According to r²SCAN, LiAcTh2N4 (Cmcm) has a hole mass (along a) of 0.60 m_e, a hole mass (along b) of 0.77 m_e and a hole mass (along c) of 1.9 m_e.
At the r2SCAN+rVV10 level, C30H44N2O4 (P-1) shows a hole mass (at 18° from the normal to the ac plane) of 0.63 m_e and a hole mass (at 18° from a) of 12 m_e.
According to r2SCAN+rVV10, Hg2GeS (R3m) has a hole mass (in the ab plane) of 0.38 m_e and a hole mass (along c) of 0.53 m_e.
According to r2SCAN+rVV10, Ba2ZnBiP (P21/m) has a hole mass (along b) of 0.074 m_e, a hole mass (at 6° from c) of 0.55 m_e and a hole mass (at 6° from the normal to the bc plane) of 1.6 m_e.
According to r²SCAN, La(CO3)F (P-62m) has a hole mass (along c) of 0.89 m_e.
At the r2SCAN+rVV10 level, Zn3In2F8 (C2/m) shows a hole mass (along b) of 1.2 m_e, a hole mass (at 13° from [10−1]) of 1.3 m_e and a hole mass (at 31° from the normal to the ab plane) of 5.8 m_e.
At the r²SCAN level, CsSc3(SeO3)2F6 (P-3m1) shows a hole mass (in the ab plane) of 5.1 m_e.
According to r2SCAN+rVV10, C14H8N6Ni2 (C2/c) has a hole mass (at 7° from [10−1]) of 27 m_e and a hole mass (along b) of 36 m_e.
At the r²SCAN level, Sr3HfGe2O9 (P-3m1) shows a hole mass (in the ab plane) of 1.9 m_e and a hole mass (along c) of 2.0 m_e.
At the r²SCAN level, Ba3Rh2WO9 (P63/mmc) shows a hole mass (in the ab plane) of 4.2 m_e and a hole mass (along c) of 2.4 m_e.
According to r2SCAN+U, Cu2CoGaO4 (P-3m1) has a hole mass (in the ab plane) of 2.2 m_e and a hole mass (along c) of 29 m_e.
According to r2SCAN+rVV10, Li3LaTe3 (R-3) has a hole mass (in the ab plane) of 1.6 m_e and a hole mass (along c) of 0.48 m_e.
According to r2SCAN+rVV10, BaSr2Al2As4 (C2/m) has a hole mass (at 9° from c) of 0.30 m_e, a hole mass (along b) of 0.54 m_e and a hole mass (at 9° from the normal to the bc plane) of 1.2 m_e.
At the r2SCAN+U level, NiMnO(BO3) (Pc) shows a hole mass (along a) of 1.7 m_e and a hole mass (normal to the ab plane) of 48 m_e.
At the r2SCAN+rVV10 level, KLiThTe3 (Cmcm) shows a hole mass (along b) of 0.68 m_e, a hole mass (along a) of 2.0 m_e and a hole mass (along c) of 3.2 m_e.
At the r2SCAN+rVV10 level, Ag4TiTe4 (I-42m) shows a hole mass (in the ab plane) of 0.78 m_e and a hole mass (along c) of 4.7 m_e.